DFT results

When the HgS (101) surface (space group P4$_2$/mnm) (14.4 Å thick) is calculated with r²SCAN+D3(BJ), the electron affinity χ is 4.01 eV.
We ran DFT-PBEsol on the rutile MgF$_2$ (110) surface (space group P4$_2$/mnm) (13.1 Å thick) and found that its electron affinity χ is 2.98 eV.
We ran HISS on a sheet of YHBrI (space group P63mc) (4 layers) (remark: doubtful) and found that its electron affinity χ is 2.29 eV.
We ran DFT (LDA) on a free-standing 2D crystal of MgAl$_2$Se$_4$ (space group R-3m) (layer count 1) and found that its electron affinity χ is 3.77 eV.
We ran DFT-PBEsol on a (11-20)-oriented film of KYbS$_2$ (ca. 8 Å thick) (remark: 4f levels left out) and found that its electron affinity χ is 2.25 eV.
We ran r²SCAN+D3(BJ) on the InGa$_3$N$_2$As$_2$ (010) surface (space group Cm) (5.4 Å thick) and found that its electron affinity χ is 4.50 eV.
When the Sc$_2$Se$_3$ (001) surface (space group Fddd) (22.8 Å thick) is calculated with DFT-HSE06, the electron affinity χ is 4.08 eV.
We ran HISS on a free-standing 2D crystal of BSe (space group Fmm2) (4-layer) and found that its electron affinity χ is 2.70 eV.